Relaxed structures from a DFT study of Si3H8 adsorbed on Si-terminated NiSi2(111) precovered with 7.8 CO per nm²

They can include metastable forms and reference structures, such as a clean host or a free molecule. Learned potentials proposed many of the starting structures, and made any amorphous part.

A slab (C9H8Ni36O9Si75), relaxed in rev-vdW-DF2 with the first 54 atoms held:
137
Lattice="11.5344 0 0 -5.7672 9.9891 0 0 0 30" pbc="T T F"
Si 0 2.22 6
Si 3.845 2.22 6
Si 7.69 2.22 6
Si -1.922 5.55 6
Si 1.922 5.55 6
Si 5.767 5.55 6
Si -3.845 8.879 6
Si 0 8.879 6
Si 3.845 8.879 6
Ni 1.922 1.11 6.785
Ni 5.767 1.11 6.785
Ni 9.612 1.11 6.785
Ni 0 4.44 6.785
Ni 3.845 4.44 6.785
Ni 7.69 4.44 6.785
Ni -1.922 7.769 6.785
Ni 1.922 7.769 6.785
Ni 5.767 7.769 6.785
Si 0 0 7.57
Si 3.845 0 7.57
Si 7.69 0 7.57
Si -1.922 3.33 7.57
Si 1.922 3.33 7.57
Si 5.767 3.33 7.57
Si -3.845 6.659 7.57
Si 0 6.659 7.57
Si 3.845 6.659 7.57
Si 1.922 1.11 9.139
Si 5.767 1.11 9.139
Si 9.612 1.11 9.139
Si 0 4.44 9.139
Si 3.845 4.44 9.139
Si 7.69 4.44 9.139
Si -1.922 7.769 9.139
Si 1.922 7.769 9.139
Si 5.767 7.769 9.139
Ni 0 0 9.924
Ni 3.845 0 9.924
Ni 7.69 0 9.924
Ni -1.922 3.33 9.924
Ni 1.922 3.33 9.924
Ni 5.767 3.33 9.924
Ni -3.845 6.659 9.924
Ni 0 6.659 9.924
Ni 3.845 6.659 9.924
Si 0 2.22 10.709
Si 3.845 2.22 10.709
Si 7.69 2.22 10.709
Si -1.922 5.55 10.709
Si 1.922 5.55 10.709
Si 5.767 5.55 10.709
Si -3.845 8.879 10.709
Si 0 8.879 10.709
Si 3.845 8.879 10.709
Si 3.864 0.013 12.28
Si 1.911 3.31 12.286
Si 5.82 3.326 12.292
Si 9.59 3.303 12.297
Si -3.804 6.665 12.267
Si -0.007 6.688 12.282
Si 3.858 6.662 12.275
Si 1.905 9.969 12.297
Si 5.769 9.972 12.289
Ni 3.9 2.244 13.004
Ni -1.895 5.549 13.005
Ni 1.904 5.531 12.961
Ni 5.81 5.592 13.023
Ni 3.87 8.87 13.036
Ni -0.05 2.189 13.073
Ni 7.685 2.155 13.113
Ni -3.819 8.845 13.058
Ni -0.052 8.902 13.144
Si 1.945 1.113 13.714
Si 7.718 4.407 13.826
Si 3.852 4.488 13.783
Si 1.903 7.744 13.777
Si 0.004 4.43 13.881
Si -1.93 7.749 14.045
Si 5.792 7.791 13.983
Si 9.579 1.085 14.098
Si 5.765 1.14 14.189
Si 1.9 5.514 15.318
Si 3.834 2.359 15.36
Si -1.845 5.58 15.376
Si 5.851 5.575 15.385
Si 3.842 8.824 15.408
Si -0.106 2.248 15.509
Si -3.801 8.938 15.462
Si 7.684 2.222 15.598
Si -0.101 8.928 15.604
Ni 1.937 1.182 15.899
Ni 7.868 4.458 16.042
Ni 3.911 4.591 16.022
Ni 1.916 7.723 15.981
Ni 0.078 4.474 16.175
Ni 5.796 7.863 16.352
Ni 9.587 0.939 16.532
Ni -2.057 7.698 16.508
Ni 5.613 1.478 16.668
Si 0.17 0.144 17.006
Si 7.47 6.483 17.1
Si 3.559 0.856 17.485
Si 5.465 3.779 17.522
Si 2.152 9.496 17.452
Si -0.491 6.408 17.557
Si 3.176 6.403 17.607
Si 1.532 3.551 17.801
Si 9.197 3.835 17.78
C 1.892 1.66 17.885
C 3.186 4.511 17.896
C 7.085 4.77 17.925
C 4.873 7.382 18.02
C 1.857 7.691 18.014
C -0.625 4.608 18.07
C -2.227 8.92 18.079
C 6.475 0.762 18.234
C 9.559 1.913 18.214
O 0.877 0.812 18.425
O 0.652 7.229 18.523
O 4.241 4.026 18.726
O 0.318 3.996 18.93
O 7.978 4.25 18.894
O 5.13 7.684 19.147
O -2.312 8.614 19.223
O 6.359 0.879 19.407
O 9.721 1.619 19.35
H 2.781 5.981 20.186
H 2.788 9.265 20.57
H 6.332 5.658 20.759
Si 3.32 6.291 21.555
H 5.213 3.712 21.69
Si 5.376 5.192 21.806
Si 3.458 8.635 21.75
H 4.877 9.095 21.79
H 2.318 5.747 22.525
H 2.764 9.1 22.987
H 5.953 5.51 23.147

A slab (C9H8Ni36O9Si75), relaxed in rev-vdW-DF2 with the first 54 atoms held:
137
Lattice="11.5344 0 0 -5.7672 9.9891 0 0 0 30" pbc="T T F"
Si 0 2.22 6
Si 3.845 2.22 6
Si 7.69 2.22 6
Si -1.922 5.55 6
Si 1.922 5.55 6
Si 5.767 5.55 6
Si -3.845 8.879 6
Si 0 8.879 6
Si 3.845 8.879 6
Ni 1.922 1.11 6.785
Ni 5.767 1.11 6.785
Ni 9.612 1.11 6.785
Ni 0 4.44 6.785
Ni 3.845 4.44 6.785
Ni 7.69 4.44 6.785
Ni -1.922 7.769 6.785
Ni 1.922 7.769 6.785
Ni 5.767 7.769 6.785
Si 0 0 7.57
Si 3.845 0 7.57
Si 7.69 0 7.57
Si -1.922 3.33 7.57
Si 1.922 3.33 7.57
Si 5.767 3.33 7.57
Si -3.845 6.659 7.57
Si 0 6.659 7.57
Si 3.845 6.659 7.57
Si 1.922 1.11 9.139
Si 5.767 1.11 9.139
Si 9.612 1.11 9.139
Si 0 4.44 9.139
Si 3.845 4.44 9.139
Si 7.69 4.44 9.139
Si -1.922 7.769 9.139
Si 1.922 7.769 9.139
Si 5.767 7.769 9.139
Ni 0 0 9.924
Ni 3.845 0 9.924
Ni 7.69 0 9.924
Ni -1.922 3.33 9.924
Ni 1.922 3.33 9.924
Ni 5.767 3.33 9.924
Ni -3.845 6.659 9.924
Ni 0 6.659 9.924
Ni 3.845 6.659 9.924
Si 0 2.22 10.709
Si 3.845 2.22 10.709
Si 7.69 2.22 10.709
Si -1.922 5.55 10.709
Si 1.922 5.55 10.709
Si 5.767 5.55 10.709
Si -3.845 8.879 10.709
Si 0 8.879 10.709
Si 3.845 8.879 10.709
Si -1.869 3.298 12.274
Si 1.963 3.326 12.27
Si 5.817 3.356 12.29
Si -3.809 6.635 12.287
Si 0.02 6.625 12.271
Si 3.907 6.636 12.285
Si -5.742 9.95 12.287
Si -1.937 9.984 12.29
Si 1.947 9.967 12.282
Ni 3.881 2.249 13.026
Ni 7.744 2.216 13.015
Ni 1.965 5.551 13.028
Ni -0.015 8.846 12.984
Ni 0.066 2.183 13.062
Ni -1.89 5.495 13.072
Ni -3.848 8.847 13.106
Ni 3.867 8.841 13.058
Ni 5.83 5.56 13.153
Si 5.801 1.104 13.713
Si 9.656 1.085 13.822
Si 0.062 4.41 13.812
Si 1.917 7.764 13.825
Si 2.006 1.104 13.866
Si 3.89 4.452 13.894
Si -1.919 7.718 13.851
Si 7.736 4.38 13.962
Si 5.771 7.772 14.009
Si -0.058 8.877 15.284
Si 0.068 2.136 15.432
Si 7.804 2.157 15.399
Si 3.989 2.285 15.415
Si 1.978 5.551 15.399
Si -1.815 5.445 15.451
Si 5.962 5.544 15.546
Si -3.813 8.837 15.501
Si 3.821 8.87 15.455
Ni 5.853 1.103 15.948
Ni 9.676 1.047 16.144
Ni 0.142 4.358 16.095
Ni 1.817 7.755 16.131
Ni 2.116 1.104 16.157
Ni 3.921 4.582 16.234
Ni -1.883 7.723 16.168
Ni 7.855 4.32 16.326
Ni 5.78 7.857 16.438
Si 2.047 3.301 16.832
Si 0 6.58 16.876
Si 3.775 6.764 16.875
Si 0.126 0.175 17.006
Si -1.709 3.218 17.01
Si -3.664 6.534 17.043
Si -1.796 9.948 17.068
Si 6.181 2.863 17.389
Si 1.36 9.584 17.35
C 8.753 0.551 17.812
C 5.609 0.536 17.88
C 4.934 4.261 17.867
C 6.589 7.438 18.198
O 5.839 1.701 18.64
C 2.13 3.469 18.665
C 0.019 6.303 18.699
C 3.542 6.93 18.732
C 0.039 1.133 18.757
C -0.891 2.677 18.756
O 4.946 4.855 18.918
O 9.109 0.715 18.956
O 6.434 7.725 19.333
O 0.563 0.862 19.787
O -0.888 3.268 19.786
O 2.19 3.657 19.799
O 0.053 6.132 19.839
O 3.41 7.26 19.823
H 1.286 9.025 19.865
H -2.114 8.482 19.994
H 3.682 0.902 20.257
H 7.397 2.545 20.843
Si -1.659 9.604 20.883
Si 0.679 9.486 21.167
Si 7.512 1.469 21.869
H 8.952 1.187 22.138
H 0.961 8.387 22.147
H -2.331 9.462 22.208
H 6.863 1.936 23.132

A slab (C9H8Ni36O9Si75), relaxed in rev-vdW-DF2 with the first 54 atoms held:
137
Lattice="11.5344 0 0 -5.7672 9.9891 0 0 0 30" pbc="T T F"
Si 0 2.22 6
Si 3.845 2.22 6
Si 7.69 2.22 6
Si -1.922 5.55 6
Si 1.922 5.55 6
Si 5.767 5.55 6
Si -3.845 8.879 6
Si 0 8.879 6
Si 3.845 8.879 6
Ni 1.922 1.11 6.785
Ni 5.767 1.11 6.785
Ni 9.612 1.11 6.785
Ni 0 4.44 6.785
Ni 3.845 4.44 6.785
Ni 7.69 4.44 6.785
Ni -1.922 7.769 6.785
Ni 1.922 7.769 6.785
Ni 5.767 7.769 6.785
Si 0 0 7.57
Si 3.845 0 7.57
Si 7.69 0 7.57
Si -1.922 3.33 7.57
Si 1.922 3.33 7.57
Si 5.767 3.33 7.57
Si -3.845 6.659 7.57
Si 0 6.659 7.57
Si 3.845 6.659 7.57
Si 1.922 1.11 9.139
Si 5.767 1.11 9.139
Si 9.612 1.11 9.139
Si 0 4.44 9.139
Si 3.845 4.44 9.139
Si 7.69 4.44 9.139
Si -1.922 7.769 9.139
Si 1.922 7.769 9.139
Si 5.767 7.769 9.139
Ni 0 0 9.924
Ni 3.845 0 9.924
Ni 7.69 0 9.924
Ni -1.922 3.33 9.924
Ni 1.922 3.33 9.924
Ni 5.767 3.33 9.924
Ni -3.845 6.659 9.924
Ni 0 6.659 9.924
Ni 3.845 6.659 9.924
Si 0 2.22 10.709
Si 3.845 2.22 10.709
Si 7.69 2.22 10.709
Si -1.922 5.55 10.709
Si 1.922 5.55 10.709
Si 5.767 5.55 10.709
Si -3.845 8.879 10.709
Si 0 8.879 10.709
Si 3.845 8.879 10.709
Si 7.685 0.007 12.285
Si -1.868 3.327 12.291
Si 1.962 3.308 12.265
Si 5.796 3.343 12.279
Si 0.037 6.63 12.272
Si -3.805 6.668 12.293
Si 3.872 6.662 12.271
Si -5.751 9.963 12.276
Si -1.9 9.961 12.282
Ni 3.876 2.208 13.035
Ni 1.975 5.53 13.037
Ni 3.824 8.889 13.028
Ni 0.059 2.178 13.064
Ni 7.726 2.262 13.065
Ni -1.881 5.555 13.101
Ni 5.795 5.566 13.053
Ni 0.01 8.822 13.077
Ni -3.828 8.884 13.102
Si 5.805 1.086 13.748
Si 9.63 1.108 13.842
Si 0.063 4.411 13.822
Si 3.9 4.418 13.831
Si 5.739 7.788 13.82
Si 1.996 1.109 13.905
Si 7.713 4.483 13.877
Si 1.945 7.734 13.893
Si -1.907 7.769 13.94
Si 0.083 2.092 15.408
Si 3.946 2.201 15.417
Si 7.716 2.327 15.39
Si -1.77 5.493 15.438
Si 2.065 5.482 15.402
Si 5.837 5.551 15.437
Si 3.717 8.922 15.407
Si 0.088 8.797 15.457
Si -3.875 8.891 15.461
Ni 5.842 1.042 15.995
Ni 0.148 4.329 16.129
Ni 5.699 7.821 16.098
Ni 9.59 1.162 16.179
Ni 4.004 4.384 16.153
Ni 7.778 4.521 16.286
Ni -1.927 7.748 16.346
Ni 1.939 7.67 16.308
Ni 2.027 1.084 16.352
Si 3.987 0.002 16.847
Si 7.612 6.73 16.849
Si 2.062 3.333 16.912
Si 0.13 6.457 16.929
Si 3.91 6.608 16.89
Si 5.903 3.213 17.036
Si -1.679 3.257 16.983
Si 5.589 9.928 16.966
Si 7.68 0.679 17.354
C 1.835 8.78 17.987
C 1.196 0.612 18.108
C 8.593 4.208 18.064
C -1.161 7.203 18.124
C 6.821 2.074 18.543
C 7.129 7.052 18.612
C 4.248 0.201 18.666
C 2.357 3.505 18.723
C 3.972 6.357 18.708
O 1.669 8.431 19.115
O 8.449 4.582 19.181
O 1.459 0.694 19.265
O -1.432 7.287 19.274
H -0.819 2.716 19.534
H 4.428 9.416 19.526
O 6.604 2.048 19.715
O 6.941 7.32 19.716
O 4.39 0.316 19.799
O 2.538 3.612 19.857
O 4.009 6.218 19.854
Si -1.023 2.241 20.949
Si 4.49 9.889 20.96
H 9.301 2.92 21.495
H 5.701 9.259 21.569
H 0.174 2.655 21.739
H 1.372 9.959 21.678
H 2.36 7.756 22.057
Si 2.579 9.229 22.155
H 2.824 9.584 23.587

A slab (C9H8Ni36O9Si75), relaxed in rev-vdW-DF2 with the first 54 atoms held:
137
Lattice="11.5344 0 0 -5.7672 9.9891 0 0 0 30" pbc="T T F"
Si 0 2.22 6
Si 3.845 2.22 6
Si 7.69 2.22 6
Si -1.922 5.55 6
Si 1.922 5.55 6
Si 5.767 5.55 6
Si -3.845 8.879 6
Si 0 8.879 6
Si 3.845 8.879 6
Ni 1.922 1.11 6.785
Ni 5.767 1.11 6.785
Ni 9.612 1.11 6.785
Ni 0 4.44 6.785
Ni 3.845 4.44 6.785
Ni 7.69 4.44 6.785
Ni -1.922 7.769 6.785
Ni 1.922 7.769 6.785
Ni 5.767 7.769 6.785
Si 0 0 7.57
Si 3.845 0 7.57
Si 7.69 0 7.57
Si -1.922 3.33 7.57
Si 1.922 3.33 7.57
Si 5.767 3.33 7.57
Si -3.845 6.659 7.57
Si 0 6.659 7.57
Si 3.845 6.659 7.57
Si 1.922 1.11 9.139
Si 5.767 1.11 9.139
Si 9.612 1.11 9.139
Si 0 4.44 9.139
Si 3.845 4.44 9.139
Si 7.69 4.44 9.139
Si -1.922 7.769 9.139
Si 1.922 7.769 9.139
Si 5.767 7.769 9.139
Ni 0 0 9.924
Ni 3.845 0 9.924
Ni 7.69 0 9.924
Ni -1.922 3.33 9.924
Ni 1.922 3.33 9.924
Ni 5.767 3.33 9.924
Ni -3.845 6.659 9.924
Ni 0 6.659 9.924
Ni 3.845 6.659 9.924
Si 0 2.22 10.709
Si 3.845 2.22 10.709
Si 7.69 2.22 10.709
Si -1.922 5.55 10.709
Si 1.922 5.55 10.709
Si 5.767 5.55 10.709
Si -3.845 8.879 10.709
Si 0 8.879 10.709
Si 3.845 8.879 10.709
Si 3.889 0.007 12.281
Si -1.908 3.322 12.274
Si 1.948 3.317 12.268
Si 5.798 3.315 12.281
Si 0.011 6.636 12.274
Si 3.872 6.617 12.285
Si -3.844 6.665 12.301
Si -5.739 9.98 12.286
Si 1.963 9.964 12.273
Ni 0.023 2.223 13.046
Ni -1.937 5.542 13.04
Ni 1.928 5.518 13.032
Ni 0.042 8.852 13.044
Ni 3.865 2.236 13.101
Ni 7.724 2.194 13.058
Ni 5.79 5.513 13.125
Ni 3.881 8.838 13.064
Ni -3.796 8.915 13.074
Si 5.795 1.087 13.816
Si 9.654 1.077 13.807
Si -0.017 4.442 13.826
Si 1.96 7.727 13.844
Si -1.887 7.755 13.829
Si 5.818 7.761 13.842
Si 1.939 1.149 13.899
Si 3.847 4.445 13.937
Si 7.718 4.399 13.924
Si 7.778 2.112 15.421
Si 0.032 2.212 15.424
Si 3.937 2.196 15.447
Si 1.909 5.495 15.399
Si -1.976 5.582 15.423
Si 0.125 8.843 15.395
Si 3.868 8.826 15.44
Si -3.744 8.967 15.409
Si 5.837 5.507 15.503
Ni 5.829 1.048 16.134
Ni 9.697 1.032 16.109
Ni -0.066 4.45 16.12
Ni -1.869 7.784 16.139
Ni 5.879 7.773 16.136
Ni 1.97 7.685 16.185
Ni 1.968 1.182 16.333
Ni 7.725 4.343 16.335
Ni 3.828 4.44 16.371
Si -1.867 3.234 16.878
Si 5.885 3.158 16.947
Si 1.834 3.396 16.915
Si 0.026 6.649 16.922
Si 3.888 6.688 16.9
Si -5.724 9.953 16.896
Si -1.713 9.88 16.971
Si 1.991 9.933 17.011
Si -3.759 7.069 17.192
C 2.852 0.831 18.096
C 4.592 3.933 18.122
C 7.742 5.289 18.062
C 4.572 6.987 18.58
C -0.023 0.108 18.725
C 9.767 2.89 18.684
C 1.404 3.612 18.716
C -0.435 6.417 18.688
C -3.658 8.098 18.849
O 2.762 1.224 19.219
O 7.699 5.019 19.219
O 4.338 4.075 19.273
H -0.648 9.341 19.307
H 6.651 2.408 19.672
O 4.965 7.06 19.667
O 9.823 2.732 19.827
O 1.184 3.874 19.816
O -0.752 6.178 19.776
O -0.066 0.268 19.87
O -3.533 8.034 19.997
H 3.038 9.278 19.993
H 2.016 7.094 20.142
Si -0.026 9.562 20.663
Si 2.039 8.461 20.75
Si 6.214 1.846 20.99
H 5.056 2.611 21.527
H -0.961 9.005 21.689
H 7.366 1.953 21.938
H 2.501 8.351 22.166

A slab (C9Ni36O9Si72), relaxed in rev-vdW-DF2 with the first 54 atoms held:
126
Lattice="11.5344 0 0 -5.7672 9.9891 0 0 0 30" pbc="T T F"
Si 0 2.22 6
Si 3.845 2.22 6
Si 7.69 2.22 6
Si -1.922 5.55 6
Si 1.922 5.55 6
Si 5.767 5.55 6
Si -3.845 8.879 6
Si 0 8.879 6
Si 3.845 8.879 6
Ni 1.922 1.11 6.785
Ni 5.767 1.11 6.785
Ni 9.612 1.11 6.785
Ni 0 4.44 6.785
Ni 3.845 4.44 6.785
Ni 7.69 4.44 6.785
Ni -1.922 7.769 6.785
Ni 1.922 7.769 6.785
Ni 5.767 7.769 6.785
Si 0 0 7.57
Si 3.845 0 7.57
Si 7.69 0 7.57
Si -1.922 3.33 7.57
Si 1.922 3.33 7.57
Si 5.767 3.33 7.57
Si -3.845 6.659 7.57
Si 0 6.659 7.57
Si 3.845 6.659 7.57
Si 1.922 1.11 9.139
Si 5.767 1.11 9.139
Si 9.612 1.11 9.139
Si 0 4.44 9.139
Si 3.845 4.44 9.139
Si 7.69 4.44 9.139
Si -1.922 7.769 9.139
Si 1.922 7.769 9.139
Si 5.767 7.769 9.139
Ni 0 0 9.924
Ni 3.845 0 9.924
Ni 7.69 0 9.924
Ni -1.922 3.33 9.924
Ni 1.922 3.33 9.924
Ni 5.767 3.33 9.924
Ni -3.845 6.659 9.924
Ni 0 6.659 9.924
Ni 3.845 6.659 9.924
Si 0 2.22 10.709
Si 3.845 2.22 10.709
Si 7.69 2.22 10.709
Si -1.922 5.55 10.709
Si 1.922 5.55 10.709
Si 5.767 5.55 10.709
Si -3.845 8.879 10.709
Si 0 8.879 10.709
Si 3.845 8.879 10.709
Si 7.685 0.008 12.284
Si -1.869 3.329 12.291
Si 1.962 3.31 12.264
Si 5.795 3.344 12.278
Si 0.037 6.631 12.272
Si -3.805 6.67 12.294
Si 3.873 6.662 12.271
Si -5.75 9.966 12.276
Si -1.899 9.961 12.282
Ni 3.875 2.207 13.033
Ni 1.976 5.532 13.037
Ni 3.825 8.889 13.026
Ni 0.059 2.181 13.064
Ni 7.725 2.264 13.067
Ni -1.884 5.556 13.102
Ni 5.796 5.566 13.055
Ni 0.013 8.822 13.077
Ni -3.828 8.887 13.104
Si 5.803 1.085 13.746
Si 9.63 1.109 13.838
Si 0.062 4.416 13.819
Si 3.899 4.417 13.828
Si 5.74 7.787 13.818
Si 1.994 1.112 13.904
Si 7.714 4.484 13.881
Si 1.947 7.736 13.895
Si -1.906 7.772 13.937
Si 0.081 2.105 15.407
Si 3.942 2.197 15.412
Si 7.71 2.33 15.392
Si -1.773 5.501 15.44
Si 2.068 5.485 15.402
Si 5.84 5.546 15.44
Si 3.722 8.924 15.402
Si 0.096 8.795 15.458
Si -3.871 8.893 15.464
Ni 5.837 1.038 15.993
Ni 0.147 4.344 16.126
Ni 4.004 4.377 16.148
Ni 5.705 7.817 16.095
Ni 9.587 1.167 16.173
Ni 7.783 4.518 16.303
Ni 1.955 7.673 16.317
Ni -1.926 7.753 16.342
Ni 2.014 1.091 16.356
Si 3.979 0.005 16.843
Si 2.061 3.339 16.907
Si 0.138 6.472 16.933
Si 3.917 6.6 16.885
Si 7.616 6.73 16.853
Si 5.607 9.938 16.927
Si 5.9 3.209 17.04
Si -1.693 3.272 16.957
Si 7.671 0.672 17.342
C 1.906 8.782 18.005
C 1.154 0.627 18.131
C 8.605 4.193 18.091
C -1.156 7.222 18.122
C 6.816 2.049 18.547
C 7.131 7.081 18.61
C 4.202 0.217 18.663
C 2.288 3.539 18.723
C 3.997 6.322 18.7
O 1.845 8.449 19.147
O 8.454 4.556 19.209
O 1.39 0.738 19.287
O -1.428 7.313 19.271
O 6.588 2.009 19.715
O 6.942 7.364 19.71
O 4.306 0.359 19.798
O 4.051 6.173 19.843
O 2.422 3.66 19.862
